tetragonal Pb2CuTeO6 (space group No. 87), +2% equibiaxial strain in (001) by r2SCAN+rVV10 -> computed electronic band gap 0.6 eV
MoSSe, 2D sheet, +1% biaxial strain in its plane by HSE06 -> computed electronic band gap 1.9 eV
ZnAl6SiN8 (space group Pm) by PBE -> computed electronic band gap 3.4 eV
TiNb3Ru4 (space group Cmmm), -2% uniaxial strain along [100] by PBEsol -> computed electronic band gap 0.0 eV
Mn2ZnS3 (space group C2/c) by vdW-DF2 (remark: not the ground state) -> computed electronic band gap 0.0 eV
MgZn$_4$S$_5$ (space group R3m), -1.2% uniaxial strain along [11-20] by PBE0 -> computed electronic band gap 4.1 eV
W$_2$MoN$_3$ (space group P3m1) by rVV10+SOC -> computed electronic band gap 0.0 eV
PdPtSbCd (space group P3m1) by PBE -> computed electronic band gap 0.0 eV
BaSrHfTiO$_6$ (space group Pmmm), -1% biaxial strain in the (100) plane by HSE03 -> computed electronic band gap 3.7 eV
AgCrTiS$_4$ (space group P2/m), on the lattice of AgCrHfS4 by PBEsol -> computed electronic band gap 0.0 eV
CuAl$_7$ (space group C2/m), at 3 GPa by PBEsol -> computed electronic band gap 0.0 eV
Sr$_3$Hf$_3$Al$_2$C$_2$ (space group P-4m2), on the lattice of Ba3Hf3Al2C2 by PBE -> computed electronic band gap 0.0 eV
potassium arsenide (space group Fm-3m) by HSE06@PBE -> computed electronic band gap 1.3 eV
In$_3$Cl$_2$I (space group P-6m2) by HSE06@PBE -> computed electronic band gap 1.7 eV
SnSi$_2$O$_6$ (space group C222) by PBEsol -> computed electronic band gap 3.3 eV
full-Heusler Ni$_2$MnSn, +1.6% biaxial strain in the (111) plane, other dimensions held by BLYP -> computed electronic band gap 0.0 eV
Ti$_2$HfCN$_2$ (space group P3m1), +2% biaxial strain in the (0001) plane, other dimensions held by WC -> computed electronic band gap 0.0 eV
lead chloride (space group Fm-3m) by GW (G₀W₀@LDA) -> computed electronic band gap 4.9 eV [experiment: PbCl2 (orthorhombic, Pnma): band gap 4.86 eV (5 K, from n=1 and n=2 excitons, assumed hydrogenic, exciton series)]
chair graphane (CH) by GW (G₀W₀@PBE) -> computed electronic band gap 5.6 eV
Ga2Al2P3As (space group Pm), +3.6% biaxial strain in the (100) plane by GW (G₀W₀@PBE) -> computed electronic band gap 1.6 eV
Pb$_2$CrMoO$_8$ (space group I-4m2) by PBE (remark: doubtful) -> computed electronic band gap 2.2 eV
paraelectric lithium niobate (space group R-3c), +2% uniaxial strain along [1-100] by HSE06@PBE -> computed electronic band gap 4.5 eV [experiment: unstrained LiNbO3 (R3c): band gap 4.0 eV (approximate)]
oldhamite (calcium sulfide) by PBEsol -> computed electronic band gap 2.2 eV [experiment: band gap 4.4 eV]
3R-molybdenum disulfide, +3.6% uniaxial strain along [11-20], other dimensions held by LDA -> computed electronic band gap 0.6 eV